Computed values

According to HLE16, Ag₂SbAlTe₄ (space group #5) (remark: doubtful) has a hole mass (harmonic mean over directions) of 0.756 m_e. According to DFT (PBEsol), K₂NaLaF₆ (space group #87) (under biaxial strain of -0.75% in the (001) plane) (remark: doubtful) has a hole mass (harmonic mean over directions) of 3.676 m_e. At the rev-vdW-DF2 level, PtZrSnSe6 (space group P312) shows a hole mass (harmonic mean over directions) of 0.364 m_e. According to DFT (PBEsol), CsCaBi (space group P4/nmm) (at 3 GPa) has a hole mass (harmonic mean over directions) of 1.758 m_e, a shear modulus (Hill average) of 7.23 GPa, a Young's modulus (Hill average) of 20.07 GPa, an elastic constant C11 of 45.61 GPa and an elastic constant C12 of 18.71 GPa. At the mBJ level, thiourea (CH₄N₂S) (space group #62) shows a hole mass (harmonic mean over directions) of 1.789 m_e. At the DFT (PBEsol) level, InAl₃SbAs₃ (space group #156) shows a hole mass (harmonic mean over directions) of 0.193 m_e, a shear modulus (Hill average) of 31.29 GPa, a Young's modulus (Hill average) of 80.35 GPa, an elastic constant C11 of 107.3 GPa and an elastic constant C12 of 43.09 GPa. At the TASK level, Y₂GaAlN₄ (space group #12) (-1% axial strain in the [010] direction) shows a hole mass (harmonic mean over directions) of 0.604 m_e. At the MS2 level, wurtzite gallium arsenide (biaxially strained by +3% in the (112̄0) plane, cell otherwise fixed) (remark: doubtful: the gap is so narrow that the bands may be inverted) shows a hole mass (harmonic mean over directions) of 0.062 m_e. Measurements on unstrained GaAs (F-43m) find a hole mass of 0.5 m_e (averaged). At the r2SCAN+D3(BJ) level, thallium(I) oxide (space group #166) (+1.5% axial strain in the [112̄0] direction) (remark: doubtful) shows a hole mass (harmonic mean over directions) of 0.264 m_e. According to DFT (r2SCAN), Pb₅S₂SeTe₂ (space group #166) has a hole mass (harmonic mean over directions) of 0.149 m_e. At the SCAN level, NaAuH₂S₂ (space group #6) (fixed NaAgH₂S₂ cell) shows a hole mass (harmonic mean over directions) of 1.340 m_e. At the HSE06+D3(BJ) level, LiC₂N₃ (space group #63) (remark: doubtful) shows a hole mass (harmonic mean over directions) of 2.397 m_e.